Computed values

Crystal	Symmetry	System	Method	Remark	Result
rutile TiO2	-	nitrogen-on-oxygen substitution (N_O), at the chemical-potential limit giving the lowest formation energy, Δμ(N) = -1.03 eV, Δμ(O) = -3.54 eV (elemental references)	r²SCAN with HSE06 band edges	not checked against measurements	E_f(q = +4, EF = E_VBM) -3.22 eV; E_f(q = +2, EF = E_VBM) 0.07 eV; E_f(q = +1, EF = E_VBM) 1.53 eV; E_f(q = 0, EF = E_VBM) 2.48 eV; E_f(q = -1, EF = E_VBM) 3.73 eV; defect formation enthalpy with the Fermi energy at midgap 2.05 eV
diamond (C)	-	substitutional calcium atom (Ca_C), at the chemical-potential limit giving the lowest formation energy, Δμ(Ca) = -0.85 eV, Δμ(C) = 0.12 eV (elemental references)	r²SCAN with HSE06 band edges	not converged with the cell's size; an unsure finite-size correction; not checked against measurements	E_f(q = +2, EF = E_VBM) 14.40 eV
4H-SiC	P63mc, no. 186	oxygen interstitial (O_i), under the most favourable growth conditions for the dopant, Δμ_O = -4.24 eV relative to the elemental phase	r²SCAN with HSE06 band edges	a lower state may be missing; not checked against measurements	E_f(q = 0, EF = E_VBM) 5.45 eV; E_f(q = -1, EF = E_VBM) 8.90 eV; E_f(q = -2, EF = E_VBM) 10.40 eV; defect formation enthalpy with the Fermi energy at midgap 5.45 eV
rhombohedral ZnInGaO4	R3m, no. 160	vanadium-on-zinc substitution, at the chemical-potential limit giving the lowest formation energy, Δμ(V) = -2.22 eV, Δμ(Zn) = -0.21 eV (elemental references)	r²SCAN with HSE06 band edges	not checked against measurements	E_f(q = +2, EF = E_VBM) -5.19 eV; E_f(q = +1, EF = E_VBM) -2.90 eV